HSE06 run on α-quartz silicon dioxide (#154), substitutional Fe on the Si site, charge 0, spin 2, about C2 symmetry, nucleus: O with 1 Si at 1.62 Å and 1 Fe at 1.74 Å, 1.74 Å from the atom with the most spin, mean of 2 alike finished: spin-up minus spin-down p occupation in the atom's PAW sphere = 0.072 electrons
dielectric-dependent range-separated hybrid r2SCAN run on N_S in freestanding 1L WS₂ (2H phase, biaxial strain ε = +2%) (remark: such values missed their lab check) finished: charge-state transition level (+1/0) referenced to the VBM = 0.22 eV, donor ionization energy (+1/0) = 2.20 eV, (+1/0) charge transition level relative to the vacuum level = -6.10 eV, acceptor ionization energy (0/-1) = 1.23 eV, charge-state transition level (0/-1) under the CBM = 1.19 eV, (0/-1) charge transition level relative to the vacuum level = -5.09 eV